Simulation summary

- low-density a-SiO2, one CO2 molecule, energetically preferred site in one glass model, centered 3 Å from the nearest atom of the unperturbed network, closest approach C–O at 3.01 Å: r²SCAN+rVV10 (remark: not checked against measurements; the glass is a bond-switching model) dissolution energy (referenced to the free gas, negative if favorable) -0.44 eV, zero-point energy (ZPE) contribution to the energy of solution 0.02 eV
- InGaZnO4 in the amorphous phase, In atom (bonded to 5 O; 3.97 Å from the defect) at interstitial H (charge +1; as a hydroxyl; nearest metals Ga at 2.3 Å, Ga at 2.4 Å, Zn at 2.6 Å, Zn at 2.6 Å and Ga at 2.9 Å): r2SCAN (remark: not checked against measurements; a learned potential made the glass; without the cell's charged background, about 0.2 eV higher per unit of positive charge; with the core hole its sign may differ) initial-state In 1s core-level binding energy shift relative to the In average in the defect-free film 0.33 eV, initial-state contribution to the In 1s binding energy shift, referenced to the same atom with no defect present -0.01 eV
- Si(100)(2×1) with 0.5 ML NH2 and 0.5 ML H paired on each dimer, with NH2 confined to one side of the row, C atom (in C9H24HfN3; bonded to 3 H and C; one of 3 alike) of the adsorbed product of the step N-H* + Hf(NEtMe)4 → N-Hf(NEtMe)3* + HNEtMe, surface coverage 0.85 nm⁻²: r²SCAN on r²SCAN+rVV10 geometries (remark: the product may have lower forms) Bader charge on C in the ground state 0.02 e, QTAIM charge of C in the presence of the core hole, including the hole's charge -1.09 e, ΔN_Bader of the adsorbate (core-hole state minus ground state, overestimates charge transfer) 0.10, range of initial-state C 1s core-level shifts among like atoms (max − min) 0.35 eV
- the gas-phase reaction W(nPr)Cl5 → WCl5 + nPr: r²SCAN-D4//PBE0-D3(BJ) (remark: spin-orbit coupling is treated only roughly) BDE at 298 K 89.9 kJ mol⁻¹
- diamond-cubic Ge in Fd-3m, Au migration by the interstitial mechanism, path: the lowest for long-range travel, charge +1: r2SCAN (remark: an unconfirmed saddle; this method missed its lab check) migration energy Em at ΔV/V0 = -1.5% (hydrostatic) 0.251 eV, migration energy Em at ΔV/V0 = +1.5% (hydrostatic) 0.288 eV, minimum hopping barrier among orientations at ε_biaxial = -2% in the (001) plane 0.223 eV, minimum hopping barrier among orientations at ε_biaxial = +2% in the (001) plane 0.285 eV, migration energy at -1% strain under uniaxial stress along [110], most favorable orientation 0.261 eV, migration energy at +1% strain under uniaxial stress along [110], most favorable orientation 0.275 eV
- [AlCl(OH)(H2O)4]+ in aqueous media, singlet state, octahedral geometry: B3LYP-D4/C-PCM with no outer waters largest harmonic wavenumber 3846 1/cm
- OH-terminated amorphous TiO2 (4.1 OH nm⁻²), reaction O-H* + HfCl4 → O-HfCl3* + HCl at a full inhibitor layer of bis(dimethylamino)dimethylsilane (bound by SiMe2(NMe2)2 + H* → SiC4H12N* + C2H7N; 2.0 per nm²), simulation cell cross-section 1.46 nm²: HSE06-D3(BJ)//r²SCAN+rVV10 (remark: not checked against measurements; one patch of a glass that a learned potential made; the separated products may be too high) reaction energy between isolated reactants and isolated products -0.34 eV
- an adlayer of atomic I on Si-terminated MnP-type RhSi(011) (axes b < a < c), 1.58 nm² cell: optB88-vdW//rev-vdW-DF2 (remark: not checked against measurements) mean reaction energy per adsorbate for forming the adlayer from I2(g), at 0.6 nm⁻² -1.44 eV, mean reaction energy per adsorbate for forming the adlayer from I2(g), at 2.5 nm⁻² -1.47 eV, mean reaction energy per adsorbate for forming the adlayer from I2(g), at 3.8 nm⁻² -1.50 eV, mean reaction energy per adsorbate for forming the adlayer from I2(g), at 5.1 nm⁻² -1.48 eV, mean reaction energy per adsorbate for forming the adlayer from I2(g), at 6.3 nm⁻² -1.40 eV, mean reaction energy per adsorbate for forming the adlayer from I2(g), at 7.6 nm⁻² -1.33 eV
- the reaction SiH4* → SiH3* + H* on Rh(111) precovered with 4.0 Cl per nm², 1.01 nm² cell: optB88-vdW//rev-vdW-DF2 (remark: the same calculation in rev-vdW-DF2 missed its lab check on clean surfaces' barriers; an adsorbed state may be short-lived; it may split as it lands; no saddle was found on the path; further bonds break past the saddle) E_max(proposed path) − E(adsorbed reactant) 0.07 eV
- SiO2 on (1-100) 4H-SiC, C atom (bonded to 1 H at 1.10 Å and 3 Si at 1.87 to 1.88 Å; 0.2 Å into the 4H-SiC from the interface) in a stack: HSE06 (remark: one small model of the interface) ground-state C partial charge from intrinsic atomic orbitals -1.03 e
- wurtzite Zn0.67Mg0.33O with Al on 12.5% of the cation sites and compensating vacancies on 6.25% of the cation sites, stress-free, one quasi-random Zn23Mg16Al6O48 cell: r2SCAN (remark: the same calculation in HSE06 missed its lab check) calculated bandgap (counting any defect levels) 2.0 eV
- gaseous Ni(CO)2(N2)⁺, doublet, cation of: dicarbonyl(dinitrogen)nickel: ωB97X-D3(BJ) Hirshfeld charge on Ni 0.31 e, net Hirshfeld charge of each carbonyl (CO) ligand 0.25 e, Hirshfeld charge on the dinitrogen ligand 0.20 e, unpaired spin population on nickel from Hirshfeld analysis 0.94, Hirshfeld spin population on each CO ligand 0.02, Hirshfeld spin population on the dinitrogen ligand 0.02
- Hacac* → acac* + H* on the Ir(211) surface, Hacac: acetylacetone (enol), acac: acetylacetonate: rev-vdW-DF2 stretched O-H bond length in the TS geometry (bond breaking) 1.33 Å, imaginary frequency of the transition state (magnitude, rigid slab) 1355 1/cm, net adsorbate charge at the transition state from Bader analysis -0.31 e, ZPE correction to Ea,fwd -0.20 eV
- exchange reaction H2O2 + [Ge(OH)5]⁻ ⇌ H2O + [Ge(HO2)(OH)4]⁻ in aq. solution, ligand, in any protonation state: peroxide: ωB97M-V/SMD//B3LYP-D4 with 12 explicit outer waters (remark: not checked against measurements, and ωB97M-V/SMD's mean absolute error on binding constants is 1.8 log units) logarithm of the equilibrium constant (log_10 K) at 25 °C 1.8, ΔrG° at 25 °C -10.0 kJ mol⁻¹
- gas-phase dissociative ionization e⁻ + Zr(NMe2) → Zr + NMe2⁺ + 2 e⁻: ωB97M-V//ωB97X-D3(BJ) (remark: not checked against measurements; a ground state's spin is unsure; an atom's spin-orbit lowering may be too small; the ion is taken intact, though it has a lower isomer) thermodynamic threshold (T = 0 K) 12.24 eV
- ScGe2 in Cmcm, (100) top surface, current along [001], single crystal with fully diffuse surfaces: r²SCAN + a Boltzmann size-effect model (remark: not checked against measurements; its bulk resistivity comes from a calculation that missed its lab check) 295 K resistivity of a square nanowire, 5 nm × 5 nm cross-section 31.2 μΩ-cm, 295 K resistivity of a square nanowire, 10 nm × 10 nm cross-section 21.8 μΩ-cm, 295 K resistivity of a square nanowire, 20 nm × 20 nm cross-section 17.3 μΩ-cm